DFT results

Formula  Space group  Theory  Energy separation between the CBM and the opposite-spin conduction band edge [eV]  Vertical energy gap from the conduction band edge to the next band up [eV]  Minimum splitting between the top two valence bands near the VBM [eV]  Smallest principal effective mass of holes [m_e]  mh* along the heaviest direction [m_e]  Depth of the highest opposite-spin valence state below the valence band maximum [eV]
AlS (aluminum monosulfide)  R-3m  a calculation of effective masses (r2SCAN on HSE06+D3's structure, without spin-orbit coupling)  0.00  1.53  1.79  0.24  4.70  0.00
Sr2Ge3O8  C2/m  a calculation of effective masses (r2SCAN on HSE06's structure, without spin-orbit coupling)  0.00  3.45  0.17  2.54  12.43  0.00
Sr2Ca(PO4)2  R-3m  a calculation of effective masses (r2SCAN on HSE06's structure, without spin-orbit coupling)  0.00  0.79  0.00  1.79  5.07  0.00
Y4Zr3O12  P-1  a calculation of effective masses (r2SCAN on HSE06's structure, without spin-orbit coupling)  0.00  0.56  0.00  2.00  6.89  0.00